compound; symmetry; case; method; ΔH_f of the defect at E_F = E_VBM + E_g/2 in its most favorable growth limit [eV]
monoclinic ZnBe4Se5; P2_1, monoclinic; beryllium-site lithium; the study of a defect (r2SCAN+rVV10, against HSE06's band edges, with one trapped carrier's self-interaction removed); -0.45